First-principles data

FeCo₃Pd in No. 11 | MACE-MPA-0 (machine-learned potential) | formation energy: 0.04 eV per atom
YSeS in No. 8 | MACE-MPA-0 (machine-learned potential) | formation energy: -1.61 eV per atom